Formula	Space group	Method	Result
Ir₈La₃Sr	R3m, no. 160	DFT-r2SCAN	real relative permittivity (n² − k²) at 633 nm -13; ε2 at 633 nm 35
C7H5O2I	P21	r2SCAN+rVV10	compression modulus 14 GPa
Cu2AgZn8	C2/m	DFT-r2SCAN	R at λ = 450 nm 75 %; R at λ = 550 nm 74 %; R at λ = 633 nm 76 %; R at λ = 650 nm 77 %
Ra2MnThO6	Fm-3m	DFT-HSE06	calculated direct band gap 3.84 eV; calculated energy gap including spin-orbit interaction 3.58 eV